Computed values

We ran PBE0 on a free-standing 2D crystal of ordered Cd0.5Mg0.5Cl2 (#12) (2 layers thick) and found that its ionization energy is 9.25 eV.